Relaxed structures from a DFT study of these cases:
- bis(ethylcyclopentadienyl)ruthenium adsorbed on a full inhibitor layer of phenol (bound by phenol → C6H5O* + H*; 1.7 per nm²) on amorphous Si3N4 with 4.3 NH2 and 4.3 NH per nm²
- the reaction N-H* + Ru(EtCp)2 → N-Ru(EtCp)* + EtCpH (Ru(EtCp)2 = bis(ethylcyclopentadienyl)ruthenium) at a full inhibitor layer of phenol (bound by phenol → C6H5O* + H*; 1.7 per nm²) on amorphous Si3N4 with 4.3 NH2 and 4.3 NH per nm²
- the reaction [C6H5O]* + Ru(EtCp)2 → EtCp* + [C6H5O]Ru(EtCp) (Ru(EtCp)2 = bis(ethylcyclopentadienyl)ruthenium) at a full inhibitor layer of phenol (bound by phenol → C6H5O* + H*; 1.7 per nm²) on amorphous Si3N4 with 4.3 NH2 and 4.3 NH per nm²
- bis(ethylcyclopentadienyl)ruthenium adsorbed on a full inhibitor layer of phenol (bound by phenol → C6H5O* + H*; 1.7 per nm²), less one molecule per cell, on amorphous Si3N4 with 4.3 NH2 and 4.3 NH per nm²
- the reaction N-H* + Ru(EtCp)2 → N-Ru(EtCp)* + EtCpH (Ru(EtCp)2 = bis(ethylcyclopentadienyl)ruthenium) at a full inhibitor layer of phenol (bound by phenol → C6H5O* + H*; 1.7 per nm²), less one molecule per cell, on amorphous Si3N4 with 4.3 NH2 and 4.3 NH per nm²
- the reaction [C6H5O]* + Ru(EtCp)2 → EtCp* + [C6H5O]Ru(EtCp) (Ru(EtCp)2 = bis(ethylcyclopentadienyl)ruthenium) at a full inhibitor layer of phenol (bound by phenol → C6H5O* + H*; 1.7 per nm²), less one molecule per cell, on amorphous Si3N4 with 4.3 NH2 and 4.3 NH per nm²

They can include metastable forms and reference structures, such as a clean host or a free molecule. Learned potentials proposed many of the starting structures, and made any amorphous part.

A slab (C26H58N46O2RuSi31), relaxed in r2SCAN+rVV10 with the first 39 atoms held:
164
Lattice="10.7284 0 0 0.5929 10.8538 0 0 0 27.5" pbc="T T F"
H 2.188 4.547 6
H 5.754 2.33 6.18
H 10.494 4.261 6.169
H 3.997 7.335 6.398
H 6.981 8.052 6.417
H 3.483 2.948 6.589
H 6.258 10.457 6.727
H 5.228 4.859 6.786
Si 1.007 4.577 6.898
H 1.956 8.568 7.009
H 10.335 1.802 7.178
N 3.734 6.919 7.282
Si 5.192 1.868 7.478
N 3.711 2.662 7.536
N 8.811 6.255 7.483
H 2.967 10.382 7.474
N 5.474 0.144 7.553
H 8.732 0.884 7.605
H 11.187 8.916 7.608
N 0.959 6.191 7.706
Si 7.428 7.49 7.714
N 8.138 0.096 7.828
Si 4.791 5.75 7.882
Si 2.231 7.385 7.867
N 10.335 8.554 8.019
N 1.193 3.546 8.275
Si 10.277 6.88 8.401
N 3.258 10.443 8.433
Si 10.619 2.415 8.501
N 6.178 6.616 8.522
Si 6.697 0.455 8.707
N 6.376 2.136 8.839
Si 2.889 3.427 8.774
Si 9.291 9.658 8.783
Si 8.696 4.95 8.914
N 7.897 8.588 8.904
N 9.094 3.269 8.985
N 3.942 4.813 9.137
N 2.371 7.853 9.543
N 0.521 1.153 9.543
Si 2.235 0.782 9.614
Si 3.479 9.243 9.615
Si 7.533 3.029 9.795
N 9.797 5.959 9.779
N 7.264 4.738 9.877
N 3.071 2.23 10.001
N 4.953 8.59 10.02
Si 6.612 8.916 10.032
Si 6.426 6.194 10.218
N 7.013 10.538 10.342
N 9.524 10.671 10.29
Si 10.439 0.327 10.841
Si 3.954 5.004 10.846
N 3.34 10.516 10.812
Si 1.993 7.006 11.11
N 6.975 7.615 11.138
N 2.334 5.276 11.3
N 5.031 6.208 11.267
N 0.857 9.653 11.308
N 8.06 2.561 11.371
Si 10.061 5.743 11.434
H 1.857 9.63 11.424
Si 8.329 10.427 11.501
N 4.627 3.668 11.611
Si 4.716 7.874 11.637
Si 3.608 2.353 11.661
N 0.409 7.035 11.719
N 10.573 4.128 11.799
H 7.304 2.659 12.043
N 3.014 7.902 12.21
N 10.471 1.311 12.277
Si 9.55 2.791 12.265
Si 10.691 8.597 12.303
N 9.006 8.92 12.273
Si 4.146 10.552 12.335
N 4.487 1.107 12.433
H 5.261 3.811 12.39
Si 1.47 4.185 12.406
N 8.767 6.077 12.505
Si 7.961 7.58 12.533
N 2.164 2.593 12.594
N 5.122 9.189 12.682
N 7.209 0.335 12.954
H 8.407 5.332 13.088
Si 1.207 1.256 13.292
H 5.844 9.172 13.397
N 2.759 10.627 13.38
Si 5.816 1.168 13.502
Si 2.446 8.915 13.603
H 8.288 10.777 13.744
N 0.766 8.703 13.833
N 6.169 2.796 13.896
N 9.068 3.127 13.911
N 1.353 4.788 14.02
N 7.134 7.763 14.035
H 7.135 3.057 14.115
H 1.086 5.761 14.11
H 4.006 6.156 14.237
H 9.657 3.833 14.343
H 6.389 7.124 14.289
H 9.109 2.305 14.507
H 5.518 3.289 14.49
H 2.127 4.603 14.644
H 11.147 8.262 14.677
H 7.735 7.897 14.845
O 5.415 0.321 14.883
N 0.762 1.583 14.921
H 9.537 6.121 14.936
O 3.219 8.585 15.02
H 9.561 9.842 14.983
H 0.563 2.552 15.137
C 3.946 6.305 15.311
H 1.452 1.254 15.582
H 4.534 4.3 15.835
C 3.517 7.537 15.811
H 3.663 10.741 15.845
C 9.622 6.135 16.014
C 4.968 0.824 16.066
C 9.457 9.804 16.057
C 4.237 5.276 16.204
H 1.108 6.332 16.363
H 7.257 9.591 16.392
C 3.679 0.51 16.49
H 6.825 1.779 16.566
H 7.493 5.919 16.703
H 0.855 9.996 16.703
C 10.835 6.252 16.76
C 8.25 9.664 16.808
C 5.811 1.575 16.888
C 8.542 6.035 16.947
C 10.545 9.879 16.977
C 3.416 7.732 17.191
Ru 9.542 7.953 17.222
C 4.129 5.463 17.577
H 3.093 8.7 17.554
C 3.227 0.969 17.722
H 2.22 0.724 18.048
C 5.349 2.02 18.121
C 10.502 6.223 18.145
C 3.721 6.7 18.064
C 8.58 9.662 18.201
H 5.739 9.759 18.247
H 4.353 4.646 18.251
C 9.082 6.082 18.274
C 10.006 9.789 18.296
C 4.056 1.727 18.542
H 6.325 8.117 18.485
H 6.013 2.594 18.758
H 0.481 6.291 18.958
C 6.24 9.099 18.955
H 3.636 6.863 19.132
H 10.57 9.822 19.218
C 7.609 9.642 19.339
H 3.701 2.079 19.504
C 8.317 5.905 19.548
H 7.368 6.444 19.477
H 8.054 4.845 19.652
H 7.494 10.667 19.714
H 5.594 9.006 19.831
H 8.033 9.063 20.165
H 9.436 7.379 20.674
C 9.084 6.352 20.787
H 9.957 5.72 20.959
H 8.455 6.299 21.677

A slab (C26H58N46O2RuSi31), relaxed in r2SCAN+rVV10 with the first 39 atoms held:
164
Lattice="10.7284 0 0 0.5929 10.8538 0 0 0 27.5" pbc="T T F"
H 2.188 4.547 6
H 5.754 2.33 6.18
H 10.494 4.261 6.169
H 3.997 7.335 6.398
H 6.981 8.052 6.417
H 3.483 2.948 6.589
H 6.258 10.457 6.727
H 5.228 4.859 6.786
Si 1.007 4.577 6.898
H 1.956 8.568 7.009
H 10.335 1.802 7.178
N 3.734 6.919 7.282
Si 5.192 1.868 7.478
N 3.711 2.662 7.536
N 8.811 6.255 7.483
H 2.967 10.382 7.474
N 5.474 0.144 7.553
H 8.732 0.884 7.605
H 11.187 8.916 7.608
N 0.959 6.191 7.706
Si 7.428 7.49 7.714
N 8.138 0.096 7.828
Si 4.791 5.75 7.882
Si 2.231 7.385 7.867
N 10.335 8.554 8.019
N 1.193 3.546 8.275
Si 10.277 6.88 8.401
N 3.258 10.443 8.433
Si 10.619 2.415 8.501
N 6.178 6.616 8.522
Si 6.697 0.455 8.707
N 6.376 2.136 8.839
Si 2.889 3.427 8.774
Si 9.291 9.658 8.783
Si 8.696 4.95 8.914
N 7.897 8.588 8.904
N 9.094 3.269 8.985
N 3.942 4.813 9.137
N 2.371 7.853 9.543
N 0.519 1.154 9.544
Si 2.231 0.786 9.61
Si 3.474 9.243 9.618
Si 7.534 3.029 9.796
N 9.799 5.955 9.784
N 7.262 4.736 9.874
N 3.072 2.23 10.001
Si 6.618 8.908 10.036
N 4.95 8.611 10.059
Si 6.424 6.192 10.215
N 7.012 10.534 10.34
N 9.525 10.677 10.286
Si 10.438 0.328 10.844
Si 3.951 5.003 10.845
N 3.32 10.518 10.809
Si 1.986 6.998 11.114
N 6.995 7.598 11.113
N 2.328 5.269 11.291
N 5.025 6.21 11.257
N 0.848 9.651 11.317
N 8.07 2.572 11.37
Si 10.051 5.745 11.447
H 1.849 9.618 11.424
Si 8.327 10.424 11.494
N 4.627 3.668 11.616
Si 3.609 2.351 11.662
N 0.403 7.035 11.728
Si 4.705 7.863 11.651
N 10.569 4.131 11.824
H 7.312 2.593 12.045
N 3.005 7.885 12.226
N 8.99 8.917 12.249
N 10.475 1.307 12.283
Si 9.55 2.788 12.278
Si 10.672 8.597 12.303
Si 4.138 10.544 12.314
N 4.481 1.094 12.423
H 5.248 3.818 12.403
Si 1.475 4.184 12.414
N 8.769 6.08 12.54
Si 7.94 7.575 12.532
N 2.165 2.587 12.596
N 5.179 9.2 12.669
N 7.229 0.36 12.939
H 8.307 5.301 12.993
Si 1.212 1.248 13.295
N 2.764 10.607 13.381
Si 5.804 1.123 13.504
Si 2.413 8.903 13.605
H 7.788 0.037 13.722
H 5.204 9.02 13.666
N 0.735 8.706 13.847
N 6.124 2.744 13.945
N 9.051 3.097 13.923
N 1.403 4.8 14.026
N 7.091 7.604 14.032
H 1.129 5.772 14.109
H 7.082 3.025 14.165
H 9.608 3.821 14.366
H 4.371 6.207 14.367
H 6.86 8.528 14.373
H 9.113 2.275 14.516
H 5.449 3.229 14.519
H 2.214 4.645 14.611
H 11.118 8.215 14.666
H 7.596 7.144 14.783
O 5.411 0.228 14.866
N 0.774 1.567 14.927
H 9.583 5.911 14.939
H 9.177 9.523 14.941
O 3.264 8.549 14.974
H 0.563 2.535 15.142
C 4.079 6.325 15.405
H 1.479 1.255 15.581
C 3.471 7.509 15.822
H 3.652 10.664 15.826
H 4.787 4.392 16.037
C 9.608 5.918 16.02
C 9.149 9.538 16.021
C 4.97 0.717 16.064
C 4.317 5.322 16.341
C 3.675 0.414 16.479
H 1.061 6.19 16.472
H 6.984 9.22 16.515
H 0.564 9.893 16.53
H 6.836 1.644 16.586
H 7.455 5.621 16.604
C 10.777 6.08 16.825
C 5.816 1.449 16.897
C 8.486 5.777 16.896
C 8 9.357 16.851
C 10.285 9.705 16.87
C 3.135 7.691 17.164
Ru 9.399 7.733 17.217
H 2.675 8.624 17.465
C 3.219 0.869 17.711
C 3.967 5.488 17.677
H 2.207 0.632 18.026
C 5.348 1.896 18.128
C 3.383 6.682 18.084
C 8.954 5.859 18.248
C 10.373 6.047 18.193
C 8.414 9.414 18.22
C 9.832 9.619 18.222
H 4.153 4.691 18.385
H 5.585 9.501 18.448
C 4.049 1.616 18.538
H 6.18 7.852 18.637
H 6.009 2.461 18.774
H 11.03 6.132 19.047
H 3.117 6.833 19.124
C 6.128 8.831 19.118
H 10.447 9.71 19.106
H 8.013 3.475 19.179
H 7.094 5.839 19.27
C 7.52 9.369 19.419
H 3.691 1.966 19.499
C 8.145 5.621 19.48
H 7.431 10.386 19.822
C 8.29 4.177 19.969
H 5.541 8.732 20.032
H 9.324 3.962 20.245
H 8.001 8.772 20.201
H 8.459 6.31 20.27
H 7.659 3.987 20.839

A slab (C26H58N46O2RuSi31), relaxed in r2SCAN+rVV10 with the first 39 atoms held:
164
Lattice="10.7284 0 0 0.5929 10.8538 0 0 0 27.5" pbc="T T F"
H 2.188 4.547 6
H 5.754 2.33 6.18
H 10.494 4.261 6.169
H 3.997 7.335 6.398
H 6.981 8.052 6.417
H 3.483 2.948 6.589
H 6.258 10.457 6.727
H 5.228 4.859 6.786
Si 1.007 4.577 6.898
H 1.956 8.568 7.009
H 10.335 1.802 7.178
N 3.734 6.919 7.282
Si 5.192 1.868 7.478
N 3.711 2.662 7.536
N 8.811 6.255 7.483
H 2.967 10.382 7.474
N 5.474 0.144 7.553
H 8.732 0.884 7.605
H 11.187 8.916 7.608
N 0.959 6.191 7.706
Si 7.428 7.49 7.714
N 8.138 0.096 7.828
Si 4.791 5.75 7.882
Si 2.231 7.385 7.867
N 10.335 8.554 8.019
N 1.193 3.546 8.275
Si 10.277 6.88 8.401
N 3.258 10.443 8.433
Si 10.619 2.415 8.501
N 6.178 6.616 8.522
Si 6.697 0.455 8.707
N 6.376 2.136 8.839
Si 2.889 3.427 8.774
Si 9.291 9.658 8.783
Si 8.696 4.95 8.914
N 7.897 8.588 8.904
N 9.094 3.269 8.985
N 3.942 4.813 9.137
N 2.371 7.853 9.543
N 0.521 1.154 9.544
Si 2.235 0.782 9.614
Si 3.479 9.243 9.615
Si 7.533 3.028 9.796
N 9.798 5.958 9.779
N 7.264 4.738 9.877
N 3.071 2.23 10.001
N 4.952 8.589 10.019
Si 6.612 8.916 10.031
Si 6.426 6.194 10.218
N 7.012 10.538 10.342
N 9.523 10.674 10.29
Si 10.438 0.328 10.841
Si 3.953 5.005 10.845
N 3.339 10.516 10.812
Si 1.991 7.005 11.108
N 6.976 7.616 11.136
N 2.333 5.275 11.296
N 5.031 6.208 11.268
N 0.855 9.653 11.307
N 8.06 2.563 11.374
Si 10.061 5.743 11.435
H 1.856 9.63 11.423
Si 8.327 10.429 11.501
N 4.624 3.669 11.613
Si 4.714 7.874 11.636
Si 3.607 2.352 11.662
N 0.408 7.035 11.719
N 10.573 4.13 11.807
H 7.303 2.661 12.045
N 3.013 7.899 12.208
N 10.469 1.311 12.278
Si 9.549 2.791 12.269
Si 10.69 8.598 12.302
N 9.005 8.922 12.272
Si 4.145 10.551 12.335
N 4.485 1.107 12.436
H 5.261 3.811 12.388
Si 1.474 4.185 12.408
N 8.763 6.077 12.502
Si 7.961 7.581 12.531
N 2.162 2.591 12.594
N 5.121 9.188 12.681
N 7.207 0.335 12.956
H 8.414 5.338 13.097
Si 1.206 1.254 13.292
H 5.844 9.171 13.395
N 2.758 10.624 13.38
Si 5.814 1.167 13.506
Si 2.444 8.911 13.601
H 8.28 10.768 13.744
N 0.765 8.703 13.832
N 6.164 2.795 13.899
N 9.065 3.127 13.915
N 1.379 4.792 14.022
N 7.136 7.77 14.032
H 7.126 3.06 14.124
H 1.137 5.772 14.116
H 9.652 3.833 14.35
H 4.075 6.159 14.252
H 6.394 7.133 14.294
H 9.1 2.305 14.511
H 5.503 3.292 14.479
H 2.154 4.589 14.638
H 11.141 8.269 14.678
H 7.739 7.917 14.839
O 5.419 0.32 14.888
N 0.761 1.58 14.921
H 9.636 6.156 14.871
O 3.22 8.573 15.014
H 9.587 9.895 14.992
H 0.553 2.547 15.136
C 3.985 6.307 15.324
H 1.457 1.259 15.581
C 3.518 7.53 15.813
H 3.653 10.705 15.795
H 4.613 4.318 15.865
C 9.66 6.156 15.952
C 4.94 0.808 16.067
C 9.473 9.83 16.064
C 4.28 5.286 16.224
H 1.123 6.323 16.429
H 7.269 9.628 16.381
C 3.647 0.471 16.461
H 7.491 5.955 16.515
H 6.773 1.781 16.62
H 0.87 9.977 16.727
C 8.526 6.055 16.818
C 10.83 6.247 16.769
C 8.26 9.684 16.804
C 5.755 1.559 16.916
C 10.557 9.868 16.992
C 3.379 7.721 17.19
Ru 9.53 7.953 17.186
H 3.025 8.681 17.545
C 4.132 5.468 17.594
C 3.161 0.907 17.688
H 2.151 0.644 17.988
C 5.259 1.98 18.146
C 10.413 6.207 18.133
C 3.683 6.695 18.07
C 8.986 6.084 18.174
C 8.582 9.642 18.2
H 4.356 4.655 18.273
H 5.741 9.761 18.253
C 10.008 9.751 18.306
H 6.315 8.105 18.42
C 3.962 1.664 18.536
H 5.9 2.549 18.809
H 7.781 3.77 18.938
C 6.237 9.066 18.932
H 11.065 6.254 18.993
H 3.566 6.856 19.136
H 7.136 6.198 19.214
H 10.566 9.745 19.231
C 7.611 9.58 19.337
C 8.158 5.854 19.395
H 3.584 1.996 19.495
C 8.144 4.371 19.774
H 5.592 8.94 19.803
H 7.506 10.587 19.761
H 9.149 4.021 20.015
H 8.035 8.958 20.132
H 8.55 6.446 20.227
H 7.501 4.187 20.637

A slab (C12H40N46O2Si31), relaxed in r2SCAN+rVV10 with the first 39 atoms held:
131
Lattice="10.7284 0 0 0.5929 10.8538 0 0 0 27.5" pbc="T T F"
H 2.188 4.547 6
H 5.754 2.33 6.18
H 10.494 4.261 6.169
H 3.997 7.335 6.398
H 6.981 8.052 6.417
H 3.483 2.948 6.589
H 6.258 10.457 6.727
H 5.228 4.859 6.786
Si 1.007 4.577 6.898
H 1.956 8.568 7.009
H 10.335 1.802 7.178
N 3.734 6.919 7.282
Si 5.192 1.868 7.478
N 3.711 2.662 7.536
N 8.811 6.255 7.483
H 2.967 10.382 7.474
N 5.474 0.144 7.553
H 8.732 0.884 7.605
H 11.187 8.916 7.608
N 0.959 6.191 7.706
Si 7.428 7.49 7.714
N 8.138 0.096 7.828
Si 4.791 5.75 7.882
Si 2.231 7.385 7.867
N 10.335 8.554 8.019
N 1.193 3.546 8.275
Si 10.277 6.88 8.401
N 3.258 10.443 8.433
Si 10.619 2.415 8.501
N 6.178 6.616 8.522
Si 6.697 0.455 8.707
N 6.376 2.136 8.839
Si 2.889 3.427 8.774
Si 9.291 9.658 8.783
Si 8.696 4.95 8.914
N 7.897 8.588 8.904
N 9.094 3.269 8.985
N 3.942 4.813 9.137
N 2.371 7.853 9.543
N 0.527 1.152 9.536
Si 2.241 0.787 9.613
Si 3.481 9.244 9.617
Si 7.531 3.03 9.791
N 9.789 5.97 9.782
N 7.259 4.733 9.863
N 3.071 2.238 10.011
N 4.955 8.598 10.037
Si 6.62 8.909 10.039
Si 6.433 6.191 10.219
N 7.017 10.536 10.34
N 9.533 10.67 10.282
Si 10.446 0.325 10.833
Si 3.96 5.003 10.85
N 3.341 10.522 10.81
Si 1.991 7.007 11.119
N 7 7.601 11.124
N 2.346 5.277 11.339
N 5.033 6.21 11.261
N 0.857 9.65 11.312
N 8.055 2.564 11.365
Si 10.045 5.745 11.432
H 1.858 9.62 11.423
Si 8.338 10.422 11.488
N 4.643 3.669 11.618
Si 4.718 7.868 11.641
Si 3.617 2.359 11.673
N 0.407 7.029 11.739
N 10.568 4.128 11.779
H 7.301 2.673 12.037
Si 9.545 2.791 12.25
N 3.016 7.907 12.211
N 10.481 1.316 12.26
Si 10.682 8.601 12.305
N 8.999 8.918 12.259
Si 4.151 10.558 12.325
N 4.495 1.109 12.444
H 5.25 3.833 12.414
Si 1.45 4.179 12.413
N 8.717 6.038 12.477
Si 7.966 7.568 12.539
N 2.171 2.602 12.613
N 5.165 9.207 12.648
N 7.251 0.343 12.938
Si 1.206 1.257 13.288
H 8.654 5.451 13.299
N 2.763 10.631 13.374
Si 5.842 1.136 13.501
H 5.608 9.124 13.55
Si 2.442 8.927 13.594
H 8.385 10.829 13.713
N 0.758 8.733 13.843
N 6.212 2.739 13.941
N 9.092 3.113 13.907
N 1.228 4.732 14.047
H 3.335 6.118 14.01
H 7.19 3.003 14.098
H 0.898 5.686 14.147
N 7.255 7.679 14.09
H 9.731 3.789 14.318
H 9.168 2.278 14.481
H 6.672 6.97 14.507
H 5.607 3.256 14.56
H 0.451 8.184 14.634
H 7.264 8.529 14.632
H 1.993 4.594 14.693
O 5.461 0.218 14.852
N 0.742 1.562 14.919
C 3.823 6.246 14.965
O 3.262 8.583 14.989
H 0.647 2.539 15.168
H 4.206 4.166 15.247
C 3.876 7.514 15.539
H 1.352 1.118 15.589
C 4.359 5.162 15.651
H 3.697 10.807 15.858
C 5.083 0.702 16.073
C 3.78 0.49 16.513
H 7.022 1.488 16.55
C 4.555 7.702 16.745
C 6.005 1.345 16.898
C 5.02 5.332 16.86
H 4.604 8.699 17.167
H 5.427 4.477 17.385
C 5.134 6.616 17.387
C 3.398 0.936 17.773
H 2.382 0.764 18.114
C 5.611 1.783 18.156
H 5.654 6.772 18.326
C 4.307 1.589 18.597
H 6.334 2.275 18.798
H 4.006 1.933 19.579

A slab (C12H40N46O2Si31), relaxed in r2SCAN+rVV10 with the first 39 atoms held:
131
Lattice="10.7284 0 0 0.5929 10.8538 0 0 0 27.5" pbc="T T F"
H 2.188 4.547 6
H 5.754 2.33 6.18
H 10.494 4.261 6.169
H 3.997 7.335 6.398
H 6.981 8.052 6.417
H 3.483 2.948 6.589
H 6.258 10.457 6.727
H 5.228 4.859 6.786
Si 1.007 4.577 6.898
H 1.956 8.568 7.009
H 10.335 1.802 7.178
N 3.734 6.919 7.282
Si 5.192 1.868 7.478
N 3.711 2.662 7.536
N 8.811 6.255 7.483
H 2.967 10.382 7.474
N 5.474 0.144 7.553
H 8.732 0.884 7.605
H 11.187 8.916 7.608
N 0.959 6.191 7.706
Si 7.428 7.49 7.714
N 8.138 0.096 7.828
Si 4.791 5.75 7.882
Si 2.231 7.385 7.867
N 10.335 8.554 8.019
N 1.193 3.546 8.275
Si 10.277 6.88 8.401
N 3.258 10.443 8.433
Si 10.619 2.415 8.501
N 6.178 6.616 8.522
Si 6.697 0.455 8.707
N 6.376 2.136 8.839
Si 2.889 3.427 8.774
Si 9.291 9.658 8.783
Si 8.696 4.95 8.914
N 7.897 8.588 8.904
N 9.094 3.269 8.985
N 3.942 4.813 9.137
N 2.371 7.853 9.543
N 0.527 1.157 9.537
Si 2.238 0.788 9.61
Si 3.478 9.242 9.615
Si 7.531 3.03 9.796
N 9.797 5.957 9.785
N 7.261 4.737 9.871
N 3.074 2.235 10.011
Si 6.619 8.905 10.04
N 4.951 8.603 10.055
Si 6.425 6.192 10.216
N 7.01 10.535 10.339
N 9.525 10.691 10.278
Si 10.439 0.338 10.833
Si 3.955 4.997 10.849
N 3.328 10.519 10.806
Si 1.988 6.997 11.114
N 7.004 7.59 11.111
N 2.334 5.268 11.307
N 5.027 6.207 11.258
N 0.85 9.66 11.301
N 8.062 2.58 11.374
Si 10.053 5.749 11.447
H 1.85 9.62 11.407
Si 8.33 10.433 11.484
N 4.638 3.664 11.628
Si 4.691 7.858 11.647
Si 3.612 2.35 11.677
N 0.405 7.04 11.723
N 10.573 4.137 11.822
H 7.305 2.62 12.049
N 2.998 7.892 12.219
N 8.991 8.922 12.22
N 10.478 1.317 12.267
Si 9.547 2.793 12.274
Si 10.671 8.608 12.281
Si 4.139 10.537 12.313
N 4.479 1.089 12.442
H 5.211 3.842 12.444
Si 1.47 4.19 12.428
N 8.778 6.087 12.548
Si 7.953 7.581 12.524
N 2.17 2.595 12.62
N 5.181 9.19 12.655
N 7.253 0.363 12.935
H 8.368 5.316 13.06
Si 1.206 1.25 13.293
N 2.759 10.609 13.374
Si 5.808 1.077 13.519
Si 2.401 8.918 13.597
H 7.808 0.005 13.707
H 5.249 9.016 13.65
N 0.716 8.735 13.837
N 9.058 3.119 13.919
N 6.121 2.669 14.049
N 7.137 7.639 14.048
N 1.364 4.788 14.05
H 1 5.73 14.139
H 7.084 2.964 14.223
H 9.653 3.833 14.331
H 6.967 8.561 14.432
H 9.163 2.298 14.509
H 5.458 3.157 14.63
H 2.205 4.726 14.614
H 11.149 8.1 14.568
O 5.47 0.049 14.801
H 5 6.573 14.776
H 7.573 7.069 14.761
N 0.728 1.554 14.915
O 3.248 8.5 14.951
H 0.727 2.526 15.2
H 3.655 1.962 15.356
C 4.222 6.399 15.511
H 1.242 1.004 15.591
C 3.215 7.349 15.674
C 4.744 0.193 15.937
C 3.838 1.232 16.138
H 5.032 4.547 16.232
C 4.229 5.271 16.324
C 2.221 7.165 16.634
H 6.197 9.261 16.74
H 1.472 7.937 16.771
C 5.501 10.072 16.921
C 3.111 1.285 17.323
C 3.239 5.077 17.283
C 2.234 6.026 17.43
H 2.395 2.087 17.467
H 3.269 4.203 17.921
C 4.765 10.131 18.093
H 1.466 5.892 18.183
C 3.27 0.315 18.305
H 4.892 9.358 18.841
H 2.693 0.362 19.22

A slab (C26H58N46O2RuSi31), relaxed in r2SCAN+rVV10 with the first 39 atoms held:
164
Lattice="10.7284 0 0 0.5929 10.8538 0 0 0 27.5" pbc="T T F"
H 2.188 4.547 6
H 5.754 2.33 6.18
H 10.494 4.261 6.169
H 3.997 7.335 6.398
H 6.981 8.052 6.417
H 3.483 2.948 6.589
H 6.258 10.457 6.727
H 5.228 4.859 6.786
Si 1.007 4.577 6.898
H 1.956 8.568 7.009
H 10.335 1.802 7.178
N 3.734 6.919 7.282
Si 5.192 1.868 7.478
N 3.711 2.662 7.536
N 8.811 6.255 7.483
H 2.967 10.382 7.474
N 5.474 0.144 7.553
H 8.732 0.884 7.605
H 11.187 8.916 7.608
N 0.959 6.191 7.706
Si 7.428 7.49 7.714
N 8.138 0.096 7.828
Si 4.791 5.75 7.882
Si 2.231 7.385 7.867
N 10.335 8.554 8.019
N 1.193 3.546 8.275
Si 10.277 6.88 8.401
N 3.258 10.443 8.433
Si 10.619 2.415 8.501
N 6.178 6.616 8.522
Si 6.697 0.455 8.707
N 6.376 2.136 8.839
Si 2.889 3.427 8.774
Si 9.291 9.658 8.783
Si 8.696 4.95 8.914
N 7.897 8.588 8.904
N 9.094 3.269 8.985
N 3.942 4.813 9.137
N 2.371 7.853 9.543
Si 2.23 0.784 9.623
N 0.515 1.171 9.573
Si 3.475 9.243 9.614
Si 7.535 3.027 9.803
N 9.788 5.965 9.778
N 7.266 4.734 9.876
N 3.069 2.238 10.016
N 4.946 8.582 10.017
Si 6.604 8.903 10.022
Si 6.43 6.188 10.22
N 7.001 10.525 10.333
N 9.521 10.672 10.293
Si 3.962 4.994 10.846
N 3.331 10.511 10.811
Si 10.424 0.351 10.874
Si 1.995 6.999 11.097
N 6.985 7.608 11.13
N 2.342 5.271 11.287
N 5.032 6.205 11.264
N 0.85 9.67 11.311
N 8.104 2.542 11.35
Si 10.053 5.74 11.429
H 1.851 9.643 11.42
Si 8.317 10.385 11.478
N 4.639 3.664 11.643
Si 4.704 7.867 11.631
Si 3.602 2.354 11.683
N 0.409 7.03 11.698
N 10.582 4.127 11.778
H 7.453 2.057 11.954
N 3.003 7.902 12.197
N 10.453 1.31 12.348
Si 9.553 2.82 12.289
Si 10.69 8.59 12.272
N 9.005 8.916 12.26
Si 4.118 10.54 12.339
N 4.473 1.089 12.425
Si 1.47 4.198 12.404
H 5.164 3.868 12.485
N 8.753 6.062 12.497
Si 7.968 7.568 12.527
N 2.167 2.607 12.633
N 5.1 9.176 12.681
N 7.181 0.357 12.896
H 8.544 5.365 13.204
Si 1.199 1.282 13.365
H 5.809 9.136 13.406
N 2.733 10.623 13.383
Si 5.757 1.082 13.539
Si 2.437 8.915 13.6
H 7.828 0.174 13.658
H 3.884 6.282 13.815
N 0.751 8.681 13.813
N 9.054 3.279 13.898
H 7.041 3.058 13.975
N 1.343 4.904 13.972
H 1.1 5.888 13.966
N 7.171 7.807 14.032
N 6.153 2.606 14.197
H 9.801 3.833 14.322
H 6.584 7.091 14.442
H 8.951 2.491 14.536
H 2.121 4.772 14.602
H 0.46 8.059 14.557
H 9.973 10.286 14.582
H 7.728 8.255 14.747
O 5.276 0.105 14.797
H 5.023 4.422 14.906
C 4.115 6.338 14.87
N 0.887 1.791 14.987
O 3.129 8.527 15.052
H 5.948 2.746 15.176
H 1.687 2.349 15.27
C 4.753 5.281 15.505
C 3.744 7.463 15.602
C 9.918 10.554 15.625
H 9.079 6.23 15.716
H 7.554 1.068 15.827
H 4.079 2.206 15.93
C 5.051 0.295 16.116
C 8.381 0.545 16.281
H 2.326 3.673 16.379
H 0.998 9.504 16.449
Ru 10.424 1.355 16.491
H 0.66 5.702 16.488
C 4.453 1.453 16.616
H 6.475 9.238 16.59
C 10.855 10.118 16.625
H 8.102 4.16 16.723
C 8.703 6.229 16.743
H 7.681 6.614 16.726
C 5.038 5.326 16.865
C 0.537 4.748 16.982
C 4.025 7.516 16.97
C 6.038 10.141 16.997
C 1.675 3.815 17.252
C 8.736 4.825 17.327
H 9.318 6.917 17.329
C 10.1 4.225 17.409
H 5.534 4.495 17.353
H 3.748 8.406 17.52
C 4.667 6.454 17.592
C 8.683 0.56 17.669
C 1 2.571 17.796
C 10.45 10.647 17.905
C 4.32 1.621 17.99
C 10.359 2.9 18.001
H 2.341 4.243 18.015
H 8.283 4.823 18.328
H 8.132 1.117 18.411
H 3.872 2.532 18.368
C 5.875 10.309 18.363
H 1.546 1.924 18.473
H 2.412 10.398 18.46
H 4.879 6.512 18.655
H 1.716 8.788 18.675
H 9.769 2.562 18.845
C 4.736 0.63 18.871
H 6.19 9.518 19.035
C 1.77 9.791 19.103
C 11.109 10.404 19.225
H 10.571 0.495 19.777
H 10.47 9.744 19.825
H 4.622 0.766 19.939
H 2.248 9.709 20.081
